DFT results

CuHgPtO4 (Imma) by r2SCAN+U → magnitude of the Cu spin magnetic moment with spin-orbit coupling 0.67 Bohr magnetons
LiScPdSn (F4̄3m) by r2SCAN shifted to the HSE06 gap → direct-transition absorption coefficient α(589 nm) 31 per μm, theoretical maximum power conversion efficiency of a 0.5 μm thick solar cell from direct absorption 12.2 %
LiSbF₄ (P2₁3) by r2SCAN → mass density 4.24 g/cc
BiF₄ (I4/mmm) by r2SCAN+rVV10 → ⟨V_Bader⟩(Bi) 14.0 Å3, ⟨V_Bader⟩(F) 14.7 Å3
Fr₂YbBr₄ (I4/mmm) by r2SCAN+rVV10 → nearest-neighbour Yb–Br distance 2.82 angstrom, nearest-neighbour Fr–Br distance 3.63 angstrom
MgHf₄N₅ (I4/m) by r2SCAN → cell volume per atom 11.3 Å³/atom
Rb3PrSm2Se6 (C2/m) by HSE06 (remark: 4f levels left out) → calculated electronic band gap 2.65 eV
Ba2Sr2Pt3 (C2/m) by r2SCAN → unsigned quadrupole coupling constant (QCC) of Sr 17.9 MHz, highest pure quadrupole resonance frequency of strontium 2.96 MHz